Calculated properties

| compound | space group | case | functional | result | experiment |
|---|---|---|---|---|---|
| ordered Cd0.25Hg0.75Te | No. 215 | arsenic-for-tellurium substitution, dopant: As, 6.25% | PBE | lattice constant a 6.613 Å; mean distance from the doped site to its 4 nearest neighbours 2.625 Å; change in volume per atom -1.593 % | - |
| GaSb-I | - | - | PBE | lattice constant a 6.218 Å | a = 6.09 Å (cubic, single crystal) |
| Pb2ZrTiO6 | P4mm | N substituting for O (next to 1 Zr), 1 in 24 | PBE | lattice constant a 3.964 Å; lattice constant c 9.204 Å; mean distance from the doped site to its nearest neighbour 2.053 Å; change in volume per atom 0.330 % | - |
| Ni6InAs | P4/mmm | Hg substituting for In, 1 in 4 | PBEsol | lattice constant a 3.618 Å; lattice constant c 7.194 Å; mean distance from the doped site to its 12 nearest neighbours 2.622 Å; change in volume per atom 0.264 % | - |
| ordered GaTe0.75Se0.25 | No. 156 | cadmium-for-gallium substitution (site 3 of 4), dopant: Cd, 6.25% | r2SCAN+D3(BJ) | lattice constant a 4.028 Å; lattice constant c 16.54 Å; mean distance from the doped site to its 4 nearest neighbours 2.703 Å; change in volume per atom 0.469 % | - |
| ordered AlAs0.5Sb0.5 | No. 156 | tin-for-antimony substitution, 1 out of 9 | PBE | lattice constant a 4.204 Å; lattice constant c 6.997 Å; mean distance from the doped site to its 4 nearest neighbours 2.635 Å; change in volume per atom -0.108 % | - |
| Al3GaO6 | Cm | Cd substituting for Al (site 3 of 3), 1 in 12 | r2SCAN | lattice constant a 11.96 Å; lattice constant b 2.982 Å; lattice constant c 5.777 Å; mean distance from the doped site to its 4 nearest neighbours 2.060 Å; change in volume per atom 2.917 % | - |
| ordered In0.5Ga0.5As | No. 156 | germanium-for-gallium substitution, doped at 1 in 9, biaxially strained by -1.5% in the (0001) plane | PBE | lattice constant a 4.147 Å; lattice constant c 7.012 Å; mean distance from the doped site to its 4 nearest neighbours 2.550 Å; change in volume per atom 0.097 % | - |
| hexagonal PtSn | - | gold-for-platinum substitution, 1 out of 16 | PBEsol | lattice constant a 4.142 Å; lattice constant c 5.432 Å; mean distance from the doped site to its 8 nearest neighbours 2.788 Å; change in volume per atom 0.728 % | - |
| chalcopyrite CuGaSe2 | No. 122 | magnesium-for-copper substitution, dopant: Mg, 25% | r2SCAN | lattice constant a 5.700 Å; lattice constant c 11.37 Å; mean distance from the doped site to its 4 nearest neighbours 2.568 Å; change in volume per atom 5.740 % | - |
| MgCdSTe | Cm | Al substituting for Cd, under -0.5% of biaxial strain in the (11-20) plane (on the ordered crystal's own axes), 11.1% Al | PBE | lattice constant a 7.495 Å; lattice constant b 4.355 Å; lattice constant c 7.576 Å; mean distance from the doped site to its 4 nearest neighbours 2.543 Å; change in volume per atom -0.294 % | - |
| GeSb2STe3 | No. 160 | bismuth-for-germanium substitution, 1 out of 4 | r2SCAN+rVV10 | lattice constant a 4.203 Å; lattice constant c 40.91 Å; mean distance from the doped site to its 3 nearest neighbours 2.985 Å; change in volume per atom 2.255 % | - |
| Pb7S5Te2 | No. 2 | antimony-for-lead substitution (next to 5 S and 1 Te), 1 out of 14 | PBEsol | lattice constant a 4.308 Å; lattice constant b 7.398 Å; lattice constant c 12.74 Å; mean distance from the doped site to its 6 nearest neighbours 2.874 Å; change in volume per atom -0.663 % | - |
| Nb2AlC MAX phase | No. 194 | zinc-for-aluminum substitution, 1 out of 8 | r2SCAN | lattice constant a 3.104 Å; lattice constant c 13.93 Å; mean distance from the doped site to its 12 nearest neighbours 2.984 Å; change in volume per atom -0.006 % | - |
| ordered Si0.5Sn0.25Ge0.25 | No. 25 | indium-for-silicon substitution (next to 4 Sn), 1 out of 12 | r2SCAN | lattice constant a 4.060 Å; lattice constant b 12.48 Å; lattice constant c 5.826 Å; mean distance from the doped site to its 4 nearest neighbours 2.734 Å; change in volume per atom 1.969 % | - |
| SnSi2O6 | C2 | - | PBE | lattice constant a 9.355 Å; lattice constant b 4.957 Å; lattice constant c 5.758 Å | - |